r2SCAN run on RhAl (space group Pm-3m), bound N–vacancy pair, with the vacancy on the Rh site,, nitrogen with 4 Al and 1 Rh in its coordination shell finished: closest N-Al contact = 1.95 Å, closest N-Rh contact = 2.09 Å, d(N–V_Rh) with the vacancy at the nearest ideal Rh site = 1.20 Å
r2SCAN run on Al (space group Fm-3m), interstitial N paired with F sitting off-centre in the Al vacancy, 108-site supercell, pair separation 2.69 Å, 1 common host neighbor, F coordinated by 3 Al and N by 4 Al finished: closest N-Al contact = 1.84 Å